Calculated properties

r2SCAN run on hexagonal B2Rh3Sr in P6/mmm, no. 191 finished: calculated density = 8.58 g/cm^3, energy relative to competing phases = -2 meV/atom, atomization energy per atom = 5.69 eV/atom, density of states at the Fermi energy = 0.21 per eV per atom
r²SCAN+U run on rhombohedral Hf2MnO6Sr in R3, no. 146 finished: calculated density = 7.62 g/cm^3, energy relative to competing phases = 54 meV/atom
r2SCAN run on rhombohedral B4Os2Re5 in R3m, no. 160 finished: calculated density = 17.64 g/cm^3, energy relative to competing phases = 65 meV/atom, atomization energy per atom = 7.39 eV/atom, density of states at the Fermi energy = 0.41 per eV per atom
rev-vdW-DF2 run on CuSn2P2 in R-3m finished: calculated density = 5.73 g/cm^3, energy relative to competing phases = 146 meV/atom, density of states at the Fermi energy = 0.33 per eV per atom
r²SCAN+rVV10 run on tetragonal MnTe in P4/nmm, no. 129 finished: calculated density = 5.27 g/cm^3, energy relative to competing phases = -135 meV/atom, atomization energy per atom = 3.55 eV/atom; vs measured: MnTe (P63/mmc): cohesive energy = 585 kJ/mol (heats of formation); MnTe (α, NiAs type, P63/mmc): density = 6.08 g/cm³ (293 K, X-ray unit cell volume)
r²SCAN+rVV10 run on tetragonal Br4PdPt in P-4n2, no. 118, NSP calculation finished: calculated density = 6.32 g/cm^3, atomization energy per atom = 3.05 eV/atom
r2SCAN run on tetragonal NiO6SbSr2 in I4/m, no. 87 finished: calculated density = 6.11 g/cm^3, atomization energy per atom = 4.92 eV/atom, density of states at the Fermi energy = 0.248 per eV per atom
r²SCAN+rVV10 run on tetragonal Cu2O5RbTa in P4/mmm, no. 123 finished: calculated density = 6.29 g/cm^3, energy relative to competing phases = 209 meV/atom, atomization energy per atom = 5.27 eV/atom